Calculated properties

At the r2SCAN on PBEsol geometries level, randomly placed Rh atoms on Ni sites in NiSi (No. 62) (3.1 per 100 lattice sites, or 6% of the Ni sites) shows a rough share of the projected density of states at the Fermi level (on Ni) of 77 %, a rough share of the projected density of states at the Fermi level (on Si) of 19 % and a rough share of the projected density of states at the Fermi level (on Rh) of 5 %. At the PBEsol on r2SCAN+rVV10 geometries level, a free-standing (110)-cut membrane of rutile-structured TiO₂ (P42/mnm) comprising 6 cationic layers (2×1 cell, bare, doped with 1 Hf for Ti per 38 Å² cell, dopants in the second cation layer) (remark: the same calculation in r2SCAN+rVV10 missed its lab check) shows a segregation energy from the film's middle (negative if favorable) of -0.036 eV per Hf. At the PBEsol on HSE06 geometries level, C_O-C_O in HfO₂ (No. 29) (charge -1, spin 1/2, on the O site with 4 Hf at a mean 2.18 Å and the O site with 4 Hf at a mean 2.18 Å, about C1 symmetry, nucleus: Hf with 6 O at 2.03 to 2.86 Å and 2 C at 2.16 to 2.19 Å, 2.19 Å from the atom with the most spin) (remark: the electron may be partly the host's own) shows a net spin on the atom (in its Voronoi cell) of 0.010 electrons. At the RPBE on r2SCAN geometries level, the In_Zr defect in ZrN (No. 225) (remark: not checked against measurements) shows a solution energy (against bulk In and bulk Zr) of 5.15 eV. According to rev-vdW-DF2, the band of the O-H stretch of hydrogen-bonded OH bonded to Si (one mode per cell) at the reacting site after the step O-SiMe3* + InMe3 → O-InMe2* + SiMe4 (earlier: SiMe3(NMe2) binds at O-H and loses NMe2 as HNMe2) on hydroxylated (101) face of α-cristobalite SiO₂ with 4.9 OH nm⁻² present as single silanols (1.6 nm² cell) (remark: such values missed their lab check in r2SCAN+rVV10; the product may have lower forms) has a harmonic wavenumber of 3274 cm-1. At the ωB97X-D3(BJ) level, the reactant complex of the gas-phase ligand exchange RuHCl(CO)3 + AlH3 → RuH2(CO)3 + AlH2Cl (singlet) shows an entropy at 298 K and 1 bar relative to the separated reactants of -159.3 J/(mol K), a Ru-Al distance (additional bond between the two reactants) of 2.47 Å, a Ru-Al Mayer bond order (additional bond between the two reactants) of 0.60, a H-Al distance (additional bond between the two reactants) of 1.86 Å, a H-Al Mayer bond order (additional bond between the two reactants) of 0.36 and a total Hirshfeld charge on the first reactant's atoms of 0.04 e. According to r²SCAN, Hf-doped zinc-blende Zn₀.₆₇Mg₀.₃₃O (4.17% of cation sites) with 4.17% compensating cation vacancies (stress-free, one quasi-random Zn28Mg16Hf2O48 cell) (remark: not checked against measurements) has a lattice constant a of 4.553 Å. According to r2SCAN ΔSCF on r2SCAN+rVV10 geometries, a surface O atom (bonded to 3 Y, and to Mo of the adsorbate; 0.1 Å above the adsorbate-free surface's top heavy atom) beside intact adsorbed MoO2Cl2 on clean (111) facet of bixbyite-structured Y₂O₃ (coverage 0.52 per nm²) (remark: its lab check passed, but had no case like this; partly dissociated, with a bond stretched by over 18%; at best metastable, as a reacted form is lower) has a core-level O 1s binding energy (from the vacuum level of the adsorbate-free surface, calibrated to one measured line) of 535.88 eV, a core-level O 1s binding-energy shift (relative to the substrate's own line) of 2.07 eV, an initial-state part of the O 1s shift (relative to the substrate's own line) of 2.14 eV and a final-state (screening) part of the O 1s shift (relative to the substrate's own line) of -0.07 eV. At the optB88-vdW on rev-vdW-DF2 geometries level, an ordered monolayer of the phosphonic acid C7H9O3P (R-PO(OH)2 → RPO3H* + ½ H2, R = benzyl) on bare Ag(111) (3.47 molecules per nm², 1 per cell) (remark: not checked against measurements; noisy by about 0.05 eV) shows a work function of the uncoated surface of 4.82 eV. According to HSE06 on r2SCAN geometries, an O atom (bonded to 1 In and 2 Zn; 3.84 Å from the defect) at an O vacancy (charge +2; the missing O was bonded to 2 In and 1 Zn; nearest metals Zn at 2.1 Å, In at 2.4 Å, In at 2.8 Å, Zn at 3.1 Å and Zn at 3.1 Å) in non-crystalline In–Ga–Zn oxide with [In]:[Ga]:[Zn] = 2:1:3 (remark: such values missed their lab check; a learned potential made the glass; includes a lasting rearrangement of the glass) has a quadrupole coupling C_Q of ¹⁷O of 4.40 MHz. According to r²SCAN, vacancy-mediated migration of beryllium in Hf (No. 194) (on Hf's site, paired with a vacancy of Hf) has a magnetic moment of Be (at the transition state) of 0 μB, a relaxation volume (at the transition state) of -15.3 Å³ and a shortest Be-Hf distance (at the transition state) of 2.64 Å. At the binary-encounter-Bethe (BEB) theory on G0W0 levels//ωB97X-D3(BJ) level, gaseous Ir(NO) (name: nitrosyliridium) (remark: not checked against measurements) shows a total electron-impact ionization cross section at 10 eV of 0.850 Å², a total electron-impact ionization cross section at 12 eV of 2.04 Å², a total electron-impact ionization cross section at 15 eV of 3.68 Å², a total electron-impact ionization cross section at 20 eV of 5.85 Å², a total electron-impact ionization cross section at 30 eV of 8.71 Å² and a total electron-impact ionization cross section at 50 eV of 10.9 Å². According to HSE, Bi on Ge's site next to a vacancy of Ge in diamond-cubic Ge (Fd-3m) (in its lowest form at each charge) has a lowest principal value of the elastic dipole (positive if it expands the crystal) (charge -2, Fermi level at the valence band top) of -5.3 eV, a middle principal value of the elastic dipole (positive if it expands the crystal) (charge -2, Fermi level at the valence band top) of -2.0 eV and a highest principal value of the elastic dipole (positive if it expands the crystal) (charge -2, Fermi level at the valence band top) of 2.0 eV. According to LAK on r2SCAN geometries, an O atom (bonded to 3 Ga at 1.88 to 1.93 Å) in amorphous indium gallium oxide with an atomic In:Ga ratio of 1:1 (defect-free, quenched sample 7) (remark: such values missed their lab check; a learned potential made the glass) has a quadrupole coupling C_Q of ¹⁷O of 4.70 MHz. At the HSE06 on r2SCAN geometries level, an O atom (bonded to 3 Ga; 2.64 Å from the defect) at an O vacancy (charge 0; the missing O was bonded to 3 Ga; nearest metals Ga at 1.6 Å, Ga at 1.6 Å, Ga at 2.7 Å, Ga at 3.1 Å and Ga at 3.6 Å) in amorphous Ga2O3 (remark: such values missed their lab check; a learned potential made the glass) shows a quadrupole coupling C_Q of ¹⁷O of 5.97 MHz. At the r2SCAN with a full core hole level, an O atom (neighbours In at 2.11 Å (which has 5 O), In at 2.20 Å (5 O), In at 2.21 Å (5 O), In at 2.30 Å (4 O); 2.7 Å from the defect) at an O vacancy (charge 0; the missing O was bonded to 4 In; nearest metals In at 1.5 Å, In at 1.9 Å, In at 2.4 Å, In at 2.6 Å and In at 3.7 Å) in non-crystalline In–Ga–Zn oxide with [In]:[Ga]:[Zn] = 10:1:1 (remark: such values missed their lab check; a learned potential made the glass; includes a lasting rearrangement of the glass) shows a shift of the onset of the O K-edge absorption (relative to the same atom without the defect) of -0.34 eV and a shift of the centroid of the O K-edge absorption (relative to the same atom without the defect) of -0.14 eV. According to r²SCAN, an O atom (of a hydroxyl; neighbours Zn at 2.13 Å (which has 4 O), In at 2.24 Å (6 O), In at 2.40 Å (5 O); H at 0.990 Å; 0.99 Å from the defect) at interstitial H (charge +1; as a hydroxyl; nearest metals Zn at 2.2 Å, In at 2.6 Å, In at 2.7 Å, In at 2.7 Å and In at 2.9 Å) in amorphous indium zinc oxide with an atomic In:Zn ratio of 1:1 (remark: such values missed their lab check; a learned potential made the glass) has a quadrupole coupling C_Q of ¹⁷O of -4.31 MHz and a field-gradient asymmetry η of 0.84. According to PBEsol + defect scattering theory, Oᵢ-v_Al in Cu₂Al₃ (No. 164) (vacancy on the 2d Al site) (remark: not checked against measurements; only metastable, as the same atoms are lower as a pair) has a residual resistivity in the dilute limit (averaged over directions) of 28.6 μΩ cm per at.%. At the HSE06 on r2SCAN geometries level, an O atom (bonded to 3 In; 2.42 Å from the defect) at an O vacancy (charge 0; the missing O was bonded to 4 In; nearest metals In at 1.8 Å, In at 2.0 Å, In at 2.4 Å, In at 2.7 Å and In at 3.6 Å) in non-crystalline In–Ga–Zn oxide with [In]:[Ga]:[Zn] = 4:1:1 (remark: such values missed their lab check; a learned potential made the glass; it may ionize in a larger cell) shows a quadrupole coupling C_Q of ¹⁷O of 5.82 MHz. At the harmonic transition-state theory on RPBE//rev-vdW-DF2 level, (CH₃)₃CN ligand loss, Mo((CH₃)₃CN)2(N(CH₃)₂)2* → Mo((CH₃)₃CN)(N(CH₃)₂)2* + (CH₃)₃CN*, on the (110) surface of molybdenum carrying 9.1 preadsorbed CO per nm² (1.75 nm² cell) (remark: the barrier may be far too high, as the path may not begin at the reactant's lowest pose; the layer rearranges into a higher form than its reference, and a lower one may exist; only an estimate, as no saddle converged; may be too fast, as any rise to the separated fragments isn't counted) shows a log10 of the reaction probability per collision from the gas (300 °C, if the layer doesn't block it) of -85.6. At the LAK on r2SCAN geometries level, an O atom (bonded to 3 Ga; 2.85 Å from the defect) at an O vacancy holding one H (charge +1; as H on metal; the missing O was bonded to 2 Ga and 1 Zn; nearest metals Ga at 1.8 Å, Zn at 2.1 Å, Ga at 2.8 Å, Zn at 2.9 Å and Ga at 3.2 Å) in amorphous gallium zinc oxide with an atomic Ga:Zn ratio of 1:1 (remark: such values missed their lab check; a learned potential made the glass) shows a quadrupole coupling C_Q of ¹⁷O of 5.16 MHz. At the PBEsol ΔSCF on r2SCAN+rVV10 geometries level, a C atom (in C2H5S; bonded to 2 H, C and S) of reacted EtSH (split into C2H5S (on Si) and H (on Si)) on bare Si(111), with adatoms and rest atoms (2×2) (coverage 0.65 per nm²) (remark: its lab check passed, but had no case like this; the real surface's full reconstruction is left out; other products may be lower) shows a core-level C 1s binding energy (from the vacuum level of the adsorbate-free surface, calibrated to one measured line) of 289.90 eV. At the r2SCAN+rVV10 level, a shorted capacitor of wurtzite Al0.67Sc0.33N (0001) on Pt(111) and under Ti(0001) (8 cation planes thick, ordered alloy with zigzag chains of the rarer cation, fcc Pt and hcp Ti strained to fit the film, single domain, polarized toward the top interface, planes counted from the interface that the polarization points away from) (remark: not checked against measurements; an electrode reconstructed; an interface reacted) shows a mean cation Bader charge in cation plane 7 of 2.06 e and a mean cation Bader charge in cation plane 8 of 0.02 e. At the r2SCAN+rVV10 level, cluster of 4 Sb atoms on Co(0001) (unreacted with the surface) (remark: this method missed its lab check; a larger cell may hold a lower, longer shape) shows an energy of the heaped or upright form less the flat-lying form of 2.96 eV. According to ωB97M-V//ωB97X-D3(BJ), gas-phase oxidative addition of CH₃CH₂I at Ir(hfac)(CO)₂ to form Ir(C₂H₅)(hfac)I(CO)₂ (hfac: hexafluoroacetylacetonate) has a Eckart tunneling factor at the highest transition state (100 °C) of 1.1, a Eckart tunneling factor at the highest transition state (200 °C) of 1.1, a Eckart tunneling factor at the highest transition state (300 °C) of 1 and a Eckart tunneling factor at the highest transition state (400 °C) of 1. At the B3LYP-D4/C-PCM level, the second transition state in the aqueous cleavage of the Si-O bond of SiF3-OHf(OH)3 (a cluster model of a silicate of Hf) by water (3 further explicit waters, in pure water, associative path; at this point: 2 H transfers) shows a Si-O distance (bond to the leaving group) of 1.655 Å and a magnitude of the imaginary frequency of 404 cm-1. At the CCSD(T)//ωB97X-D3(BJ) level, the gas-phase dissociative ionization e⁻ + TiCp(NMe2) → TiCp + NMe2⁺ (rearranged) + 2 e⁻ (remark: not checked against measurements; a ground state's spin is unsure) shows a thermochemical threshold energy at 0 K of 9.57 eV. At the HSE06 ΔSCF on r2SCAN+rVV10 geometries level, a Cl atom (bonded to Hf, and to Ga of the surface; one of 4 alike) of intact adsorbed HfCl4 on pristine GaN(101̄0) (coverage 1.01 per nm²) (remark: not checked against measurements) shows a core-level Cl 2p3/2 binding-energy shift (relative to Cl bonded to Hf in gaseous HfCl4) of -1.99 eV. According to r²SCAN, Si on Al's site near the interface of amorphous Al2O3 on amorphous InGaZnO4 (0.5 Å into the amorphous Al2O3 from interface 2, at a site bonded to 4 O) (remark: one site in one model; shallow levels aren't counted) has a stable charge across the gap of amorphous InGaZnO4 of 1 e. According to r2SCAN+rVV10, a gain peak (mostly the C-H stretch of CH3 bonded to C; the lower in wavenumber of 2 such) in the infrared difference spectrum (after less before, reacting groups only, field normal to the surface, 20 cm-1 line width) of the step AlMe2(OiPr) → AlMe(OiPr)* + Me* on bare (0001)-oriented Ru (1.0 nm² cell) (remark: not checked against measurements; the product may have lower forms) has an infrared intensity gained (per cell, as that of one line of the same height) of 22 km/mol. According to GGA-PBEsol, Al diffusion along the Σ13 (510)[001] symmetric tilt grain boundary in fcc Cu (remark: the same calculation in r2SCAN missed its lab check; may depend on the cell's width) has a migration barrier of the Al interstitial or interstitialcy (along [1-50]) of 2.06 eV. According to r²SCAN, cubic SrTiO₃ (Pm-3m) with Y/(Y+Sr) = 3.7% (6.2×10²⁰ cm⁻³) (periodic array of neutral dopants, at the undoped r2SCAN lattice) (remark: the same calculation in HSE06 missed its lab check; forms that distort the whole host were lower) has a change from spin-orbit coupling in the optical effective mass (undoped host with as many electrons in rigid bands) of 2 %.